DFT results

At the SevenNet-0 (machine-learned potential) level, Si3C (space group P3m1, #156) (biaxial ε∥ = +2.4%, (0001) plane) (remark: doubtful: it relaxed to a cell whose proportions differ from the given one's by over 8%) shows an energy relative to the unstrained structure of 3.498 meV per atom and a direction-averaged in-plane stress σip (positive for tension) of 1.603 GPa.